First-principles data

EtCp–SiI3 bond cleavage in adsorbed cyclo[C(CH2CH3)(SiI3)CHCHCHCH] on Si-terminated NiSi2(111) (both fragments adsorbed) by optB88-vdW//rev-vdW-DF2 (remark: the same calculation in rev-vdW-DF2 missed its lab check) => activation energy from the adsorbed reactant 0.79 eV, ETS − E(gas-phase reactant) -0.45 eV
O atom transfer from adsorbed cyclo[C(CH2CH3)(O)CHCHCHCH] to the Ru(10-15) surface to leave adsorbed EtCp by r²SCAN+rVV10//rev-vdW-DF2 (remark: the same calculation in rev-vdW-DF2 missed its lab check) => activation energy from the adsorbed reactant 0.19 eV
CH2N(ads) → HCN(ads) + H(ads) on Si-terminated C54-phase TiSi2(111) by rev-vdW-DF2 (remark: this method missed its lab check) => activation energy from the adsorbed reactant 0.55 eV
elementary step CpH* → (Cp)* + H* over Ir(211) by RPBE//rev-vdW-DF2 => activation energy from the adsorbed reactant 0.89 eV, ETS − E(gas-phase reactant) -1.21 eV
the reaction CH3NCH2CHN(CH3)CH3* → CH3NCH2CHN(CH2)CH3* + H* on Ni/Si-terminated NiSi(111) by rev-vdW-DF2 (remark: this method missed its lab check) => activation energy from the adsorbed reactant 1.15 eV
the reaction SiH2F* → SiH2* + F* on Si-terminated hexagonal MoSi2(10-11) by rev-vdW-DF2 (remark: this method missed its lab check; the surface itself rearranges; a pose with a barely broken bond is lower; further bonds break past the saddle) => activation energy from the adsorbed reactant 0.05 eV
loss of one CH3CH(CH2)CH3 ligand from Ta(CH3CH(CH2)CH3)(CH3)3Cl* to form Ta(CH3)3Cl* and CH3CH(CH2)CH3* on aluminum-terminated Al3Ta(110) by r²SCAN+rVV10//rev-vdW-DF2 (remark: the same calculation in rev-vdW-DF2 missed its lab check) => activation energy from the adsorbed reactant 0.48 eV
Mo(NH2)Cl4* dissociation to MoCl4* + NH2* on β-Mo2N(001) (Mo/N termination) by r²SCAN+rVV10//rev-vdW-DF2 (remark: the same calculation in rev-vdW-DF2 missed its lab check; may include the slab's own magnetism) => activation energy from the adsorbed reactant 1.12 eV
dissociation of adsorbed CH3CHCH into CH3CCH* and H* on Si-terminated CoSi2(111) by optB88-vdW//rev-vdW-DF2 (remark: the same calculation in rev-vdW-DF2 missed its lab check) => activation energy from the adsorbed reactant 1.06 eV
reaction Mo(C6H6)2* → Mo(cyclo[CCHCHCHCHCH])(C6H6)* + H* on Mo(110) precovered with 4.6 O per nm², periodic surface cell of 1.75 square nanometres by RPBE//rev-vdW-DF2 => activation energy from the adsorbed reactant 0.78 eV, ETS(covered) − ETS(clean), both relative to the gas phase 0.30 eV
the reaction cyclo[CCCH2CH2CCCH2CH]* → cyclo[CCCH2CHCCCHCH2]* + H* on Rh(211) by rev-vdW-DF2 (remark: this method missed its lab check) => activation energy from the adsorbed reactant 0.67 eV
dissociation of adsorbed WO2F into WO2* and F* on Si-terminated t-WSi2(112) (tetragonal) by RPBE//rev-vdW-DF2 => activation energy from the adsorbed reactant 0.67 eV
the reaction CHCHCCHC* → CHCCHC* + CH* on Ni(111) by r²SCAN+rVV10//rev-vdW-DF2 (remark: the same calculation in rev-vdW-DF2 missed its lab check; the barrier may be too low, as DFT didn't follow the whole path) => activation energy from the adsorbed reactant 1.35 eV
the reaction Cu(hfac)(vtms)* → Cu(vtms)* + hfac* on Cu(111), hfac: hexafluoroacetylacetonate, vtms: vinyltrimethylsilane, SiC5H12 by rev-vdW-DF2 (remark: this method missed its lab check; the top lies below the separated reactants or products) => activation energy from the adsorbed reactant 0.12 eV, ETS − E(gas-phase reactant) -1.09 eV
splitting of adsorbed Ta(NH)Br3 into adsorbed Ta(NH)Br2 and one bromine adatom on the nitrogen-terminated (10-11) plane of epsilon-phase TaN by rev-vdW-DF2 (remark: this method missed its lab check) => activation energy from the adsorbed reactant 0.08 eV
the reaction Al(N(CH3)2)2Br* → Al(N(CH3)2)2* + Br* on Al-terminated Al3Ti(110) by RPBE//rev-vdW-DF2 => activation energy from the adsorbed reactant 0.28 eV, ETS − E(gas-phase reactant) -1.04 eV
bond scission step AlH(CH3)2* → Al(CH3)2* + H* on the Al/Ni-terminated (110) facet of NiAl decorated with Al adatoms at 12.8 nm⁻², periodic surface cell of 0.94 square nanometres by r²SCAN+rVV10//rev-vdW-DF2 (remark: the same calculation in rev-vdW-DF2 missed its lab check on clean surfaces' barriers; the surface itself rearranges) => activation energy from the adsorbed reactant 0.25 eV, ETS − E(gas-phase reactant) -1.23 eV, ETS(covered) − ETS(clean), both relative to the gas phase 0.81 eV
reaction SiI3CH2CHCH2(a) → SiI2CH2CHCH2(a) + I(a) on PtSi(011), Si termination, b < a < c axis convention by RPBE//rev-vdW-DF2 (remark: the barrier may be too low, as DFT didn't follow the whole path) => activation energy from the adsorbed reactant 0.44 eV, ETS − E(gas-phase reactant) -0.13 eV
the reaction Al(Me-amd)(CH3)* → Al(CH3)* + Me-amd* on Al/Co-terminated CoAl(110), Me-amd: N,N'-dimethylacetamidinate by r²SCAN+rVV10//rev-vdW-DF2 (remark: the same calculation in rev-vdW-DF2 missed its lab check; the slab's lower magnetic state isn't used) => activation energy from the adsorbed reactant 0.15 eV
CH2OH* → CH2* + OH* on Si-terminated TaSi2(10-12) by r²SCAN+rVV10//rev-vdW-DF2 (remark: the same calculation in rev-vdW-DF2 missed its lab check) => activation energy from the adsorbed reactant 0.83 eV
CH3NH2(ads) → CH3NH(ads) + H(ads) on CoSi(100) with mixed Co/Si termination by rev-vdW-DF2 (remark: this method missed its lab check) => activation energy from the adsorbed reactant 1.13 eV, ETS − E(gas-phase reactant) -0.31 eV
CHCCHCCH(ads) → CHCCHCC(ads) + H(ads) on IrAl(110) with mixed Al/Ir termination by RPBE//rev-vdW-DF2 (remark: a much lower path may exist) => activation energy from the adsorbed reactant 1.25 eV
carbon-depositing step CNH2* → NH2* + C* on silicon-terminated Mo3Si(110) by rev-vdW-DF2 (remark: this method missed its lab check) => activation energy from the adsorbed reactant 1.26 eV
reaction Pt(acac)* → Pt* + acac* on Pt(111), acac: acetylacetonate by optB88-vdW//rev-vdW-DF2 (remark: the same calculation in rev-vdW-DF2 missed its lab check) => activation energy from the adsorbed reactant 0.85 eV